wurtzite AlN with Ta replacing Al at the 180° domain wall on (10-10) (the zigzag inversion boundary IDB*, charge +2, one defect per 93 Å² of wall) was studied in PBEsol on r2SCAN+rVV10 geometries (remark: not checked against measurements; uncorrected for its images' field, which can attract the wall), where its binding energy to the wall (positive if they attract) equals 0.114 eV and its size of its energy difference between the two domains equals 0.000 eV.
Within RPBE + dilute-defect thermodynamics, a molybdenum-on-aluminum antisite defect in rhombohedral Al5Mo [R-3c, no. 167] (site of multiplicity 18 and symmetry .2) (remark: not checked against measurements) is found to have an effective (Arrhenius) formation energy at 300 °C (stoichiometric crystal) of 2.19 eV, an effective (Arrhenius) formation energy at 300 °C (0.2 at.% excess Al) of 2.97 eV and an effective (Arrhenius) formation energy at 300 °C (0.2 at.% excess Mo) of -0.01 eV.
Within r2SCAN+rVV10//rev-vdW-DF2, CO adsorbed on Si-terminated NiSi2(111) (remark: the same calculation in rev-vdW-DF2 missed its lab check on binding energies) is found to have a harmonic free energy of adsorption at 10 Pa (200 °C) of 0.79 eV, a harmonic free energy of adsorption at 10 Pa (300 °C) of 1.01 eV and a harmonic free energy of adsorption at 10 Pa (400 °C) of 1.23 eV.
Within ωB97M-V//ωB97X-D3(BJ), the gas-phase dissociation CuCl(PF3) → CuCl + PF3 (remark: not checked against measurements) is found to have a bond dissociation energy at 0 K of 1.45 eV.
Within DD-r2SCAN, magnesium-site zirconium in magnesium oxide (in its lowest form at each charge) (remark: the supercell may bias an open shell's anisotropy; not checked against measurements) is found to have a lowest principal value of the elastic dipole (positive if it expands the crystal) (charge +1, Fermi level at the valence band top) of 8.8 eV, a middle principal value of the elastic dipole (positive if it expands the crystal) (charge +1, Fermi level at the valence band top) of 11.9 eV and a highest principal value of the elastic dipole (positive if it expands the crystal) (charge +1, Fermi level at the valence band top) of 11.9 eV.
The etch step (*N)2SiF2 + HF(g) → (*N)SiF3 + *NH (HF breaking the Si-N back bond; once the site has reacted with 1 HF) on a-Si3N4 (NH2 areal density = 4.3 nm⁻², NH areal density = 4.3 nm⁻²) (at the Si that starts bonded to F at 1.59, F at 1.61, N at 1.73 and N at 1.75 Å, whose 1.73 Å bond breaks, 1.16 nm² cell) was studied in r2SCAN+rVV10 (remark: not checked against measurements; one patch of a glass that a learned potential made; one site of one small amorphous model; the surface is metastable, as it has a lower form), where its adsorption energy before reaction (negative if bound) equals -0.49 eV.
Within LAK + defect scattering theory, interstitial aluminum in cubic Al2Lu [Fd-3m, no. 227] (remark: not checked against measurements; a host atom left its site as it relaxed) is found to have a residual resistivity in the dilute limit of 25.8 μΩ cm per at.%.
Within r2SCAN+rVV10, a single Rh adatom on bare wurtzite ZnO(10-10) is found to have a distance to the nearest O atom (at the easiest hop's saddle) of 1.99 Å, a height above the clean surface's outermost atom (at the easiest hop's saddle) of 1.81 Å, a Bader charge (at the easiest hop's saddle) of 0.16 e and a magnitude of its Hirshfeld spin moment (at the easiest hop's saddle) of 1.07 μB.
Al(SH)2⁻ formation through loss of neutral SH in DEA to gaseous Al(SH)3 was studied in r2SCAN-D4//ωB97X-D3(BJ) (remark: not checked against measurements), where its thermochemical threshold energy at 0 K equals 2.03 eV.
Within transition-state theory on rev-vdW-DF2//r2SCAN+rVV10, the reaction O-H* + MoO2Cl2 → O-MoO2Cl* + HCl at a full inhibitor layer of 1,2-ethanedithiol (bound by ethanedithiol + OH* → C2H5S2* + H2O; 2.7 per nm²) on a-Al2O3 (7.2 OH/nm²) (1.11 nm² cell, gas at 10 Pa) (remark: not checked against measurements; one patch of a glass that a learned potential made; the slab has a lower form; with estimated vibrations) is found to have a log10 of the net rate per site in s⁻¹, ignoring competing reactions (250 °C) of -7.6, a log10 of the net rate per site in s⁻¹, ignoring competing reactions (400 °C) of -6.3 and a log10 of the net rate per site in s⁻¹, ignoring competing reactions (550 °C) of -5.4.
Within DFT (LDA), antipolar orthorhombic (Pbca) ZrO2 doped with 6.25 cat.% Ge (clamped to the polar phase's (111) plane at -1% biaxial strain, in its own lowest orientation, one quasi-random Zr30Ge2O64 cell) (remark: not checked against measurements) is found to have a computed band gap (counting any defect levels) of 3.33 eV.
the gas-phase reaction GeCl3(OiPr) → GeHCl3 + Me2CO was studied in PBE0-D3(BJ) (remark: not checked against measurements), where its activation enthalpy at 298 K (one step) equals 236.5 kJ/mol and its activation entropy at 298 K and 1 bar (one step) equals -10 J/(mol K).
Zinc-site tantalum in zinc telluride was studied in hybrid DFT (HSE06), where its distance from the Ta atom to its nearest neighbour, Te (charge +2) equals 2.66 Å, its displacement of the Ta atom from the lattice site (charge +2) equals 0.07 Å, its distance from the Ta atom to its nearest neighbour, Te (charge +1) equals 2.71 Å, its displacement of the Ta atom from the lattice site (charge +1) equals 0.06 Å, its distance from the Ta atom to its nearest neighbour, Te (charge 0) equals 2.71 Å and its displacement of the Ta atom from the lattice site (charge 0) equals 0.18 Å.
Within transition-state theory with Eckart tunneling on PW6B95-D3(BJ)//ωB97X-D3(BJ), the abstraction NbBr5(g) + CH3(g) → NbBr4(g) + CH3Br(g) (remark: not checked against measurements) is found to have a log10 of the rate constant in cm³ molecule⁻¹ s⁻¹ (100 °C, high-pressure limit) of -12.6, a log10 of the rate constant in cm³ molecule⁻¹ s⁻¹ (200 °C, high-pressure limit) of -12.5, a log10 of the rate constant in cm³ molecule⁻¹ s⁻¹ (300 °C, high-pressure limit) of -12.5 and a log10 of the rate constant in cm³ molecule⁻¹ s⁻¹ (400 °C, high-pressure limit) of -12.4.
The band of the antisymmetric stretch of H bonded to two Si (one mode per cell) at the reacting site after the step Cl* + H* → HCl(g) (with both atoms from the first of two neighbouring top atoms that aren't dimerised (SiH-Cl and SiH-H); each site atom also has an outer H) on otherwise H-terminated Si(001)-2×1 (2.4 nm² cell) was studied in rev-vdW-DF2 (remark: the product may have lower forms), where its harmonic wavenumber equals 1510 cm-1.
Within RPBE + Boltzmann transport with electron-phonon scattering, α-molybdenum disilicide (remark: the same calculation in r2SCAN missed its lab check on Hall coefficients for a constant mean free path) is found to have an ordinary weak-field Hall coefficient at 295 K (negative if electron-like) (field along a) of -3.37 ×10⁻¹⁰ m³/C, an ordinary weak-field Hall coefficient at 295 K (negative if electron-like) (field along c) of 54.9 ×10⁻¹⁰ m³/C, an ordinary weak-field Hall coefficient at 295 K (negative if electron-like) (averaged over directions) of 16.0 ×10⁻¹⁰ m³/C and a phonon-limited Hall mobility at 295 K (from the means over directions) of 93 cm²/(V s).
the reaction [Ga(H2PO4)(H2O)5]²⁺ ⇌ [Ga(H2PO4)(OH)(H2O)4]⁺ + H⁺ in aqueous solution (ligand, in any protonation state: phosphate) was studied in r2SCAN-D4/SMD//B3LYP-D4 with no outer waters and a literature proton hydration energy (remark: the same calculation in ωB97M-V/SMD missed its lab check; the method's mean absolute error on like measurements is 4.0 log units), where its pKa at 25 °C equals -0.6.
Within DFT (r2SCAN), an O atom (bonded to 2 Ga and 2 Zn at 1.96 to 2.07 Å) in a-InGaZnO4 (low density, 5.24 g/cc) (defect-free, quenched sample 6) (remark: such values missed their lab check; a learned potential made the glass) is found to have a quadrupole coupling C_Q of ¹⁷O of 1.77 MHz and a field-gradient asymmetry η of 0.72.
beta-copper(II) selenide (r2SCAN structure, axes a < b < c) was studied in r2SCAN with spin–orbit coupling + Boltzmann transport with a constant relaxation time (remark: the same calculation in r2SCAN missed its lab check on Hall coefficients for a constant mean free path; a component's sign depends on the scattering that is assumed; so anisotropic that a polycrystal's value can lie far from the mean), where its ordinary weak-field Hall coefficient at 295 K (negative if electron-like) (field along a) equals -0.823 ×10⁻¹⁰ m³/C, its ordinary weak-field Hall coefficient at 295 K (negative if electron-like) (field along b) equals 6.65 ×10⁻¹⁰ m³/C, its ordinary weak-field Hall coefficient at 295 K (negative if electron-like) (field along c) equals 7.87 ×10⁻¹⁰ m³/C and its ordinary weak-field Hall coefficient at 295 K (negative if electron-like) (averaged over directions) equals 4.57 ×10⁻¹⁰ m³/C.
Within r2SCAN+rVV10, a full inhibitor layer of trimethoxy(phenyl)silane (bound by SiPh(OMe)3 + H* → SiC8H11O2* + CH4O) on methylated amorphous SiO2 (a model of SiOCH), with 2.8 Si-CH3 and 1.4 OH per nm² (1.45 nm² cell, 0.7 molecules per nm²) (remark: another form might fill its gaps; one patch of a glass that a learned potential made; the slab may have a lower form; this layer may not form) is found to have a highest occupied level of the slab (relative to vacuum) of -6.40 eV and a lowest unoccupied level of the slab (relative to vacuum) of -1.31 eV.
near-interface oxygen vacancy in a-SiO2/a-InGaZnO4 (3.1 Å into the amorphous InGaZnO4 from interface 2, total charge 0, reaction: the O vacancy + H2 → 2 H on its cations) was studied in hybrid DFT (HSE06) (remark: one path at one site in one model; an end point may not be fully relaxed; the path dips below its start; the reactants have a lower arrangement; not checked against measurements), where its energy of the initial state relative to the neutral site alone and H2 in the gas equals 1.27 eV.
An O atom (bonded to 4 Zn; 2.98 Å from the defect) at an O vacancy (charge 0; the missing O was bonded to 4 Zn; nearest metals Zn at 1.4 Å, Zn at 1.7 Å, Zn at 2.1 Å, Zn at 2.5 Å and Zn at 3.6 Å) in amorphous In-Zn-O with In:Zn = 1:5 was studied in LAK on r2SCAN geometries (remark: such values missed their lab check; a learned potential made the glass), where its quadrupole coupling C_Q of ¹⁷O equals 1.73 MHz.
Within B3LYP-D4/C-PCM with no outer waters, [Ga(NH2OH)2(H2O)4]3+ (solvent: water) (octahedral, singlet, ligand bound by 2 O on N, protonated at amine N ×2; ligand, in any protonation state: hydroxylamine) is found to have a highest harmonic wavenumber of 3793 cm-1.
Within PBE0-D3(BJ)//ωB97X-D3(BJ), H atom elimination from V(O)H2 upon gas-phase electron capture to leave the V(O)H⁻ anion (remark: not checked against measurements) is found to have a thermochemical threshold energy at 0 K of 0.97 eV.
the reaction H2O* + O* → 2 OH* on Al-terminated γ-TiAl(110) was studied in r2SCAN+rVV10//rev-vdW-DF2 (remark: the same calculation in rev-vdW-DF2 missed its lab check; the slab's lower magnetic state isn't used; the top lies below the separated reactants or products), where its activation barrier from the separately adsorbed reactants equals -0.06 eV.
Within hybrid DFT (HSE06), interstitial F next to interstitial H in monoclinic ZrO2 [P21/c] (charge -1, spin 1/2, about C1 symmetry, nucleus: Zr with 7 O at 2.05 to 2.28 Å, 5.74 Å from the atom with the most spin) (remark: hardly checked against measurements for such a metal; this charge is never the stable one; much of the isotropic part may be the PAW potential's error; the isotropic part is numerically unsure by about 3 MHz; the orbital term is left out, and may be large; the isotropic part lacks core polarization) is found to have a principal ⁹¹Zr hyperfine value (smallest in size) of -5.25 MHz, a principal ⁹¹Zr hyperfine value (middle in size) of -6.03 MHz and a principal ⁹¹Zr hyperfine value (largest in size) of -6.33 MHz.
gaseous CF2BrCF2Br⁻ (doublet, anion of: 1,2-dibromotetrafluoroethane) was studied in ωB97X-D3(BJ), where its least positive Hirshfeld charge on one Br atom equals -0.57 e, its most positive Hirshfeld charge on one Br atom equals -0.20 e, its least positive Hirshfeld charge on one C atom equals 0.01 e, its most positive Hirshfeld charge on one C atom equals 0.09 e, its least positive Hirshfeld charge on one F atom equals -0.09 e and its most positive Hirshfeld charge on one F atom equals -0.07 e.
a regular O atom near the interface of amorphous Al2O3 on β-Ga2O3(-201) (5.4 Å into the amorphous Al2O3 from interface 2, total charge +1, reaction: O-H → H on another O, sought towards the channel's middle) was studied in HISS (remark: one path at one site in one model; the products have a lower arrangement; not checked against measurements), where its reverse barrier equals 0.19 eV.
a free-standing Hf0.5Zr0.5O2 slab (parent phase: polar orthorhombic Pca21, orientation: (011), cation layers: 8) (polar axis c, Hf and Zr in alternate planes, with 2 × (OH⁻ added on the positive face and H⁺ added on the negative face) per 37 Å² cell) was studied in r2SCAN+rVV10 (remark: not checked against measurements), where its mean bond length in cation layer 7 (counted from the polarization's positive face) equals 2.134 Å and its mean bond length in cation layer 8 (counted from the polarization's positive face) equals 2.064 Å.
As on Ir's site at the intrinsic stacking fault on (111) in Ir [Fm-3m] was studied in RPBE on r2SCAN geometries (remark: not checked against measurements), where its segregation energy (on the site nearest the fault plane, negative if bound) equals -0.322 eV.
aqueous [CeCl2(H2O)7]⁺ (capped square antiprismatic, doublet) was studied in ωB97M-V/SMD//B3LYP-D4 with no outer waters, where its intrinsic atomic orbital charge on Ce equals 1.32 e, its mean intrinsic atomic orbital charge per Cl ligand equals -0.67 e, its mean intrinsic atomic orbital charge per water ligand equals 0.15 e, its intrinsic atomic orbital charge on the most positive H equals 0.428 e and its spin population on Ce equals 1.01.
hexagonal ScZn2 [P6_3/mmc, no. 194] (r2SCAN structure) was studied in DFT (r2SCAN), where its product ρλ of resistivity and mean free path (constant mean free path, along a) equals 13.4 ×10⁻¹⁶ Ω m², its product ρλ of resistivity and mean free path (constant mean free path, along c) equals 17.8 ×10⁻¹⁶ Ω m² and its product ρλ of resistivity and mean free path (constant mean free path, from the conductivity's mean over directions) equals 14.6 ×10⁻¹⁶ Ω m².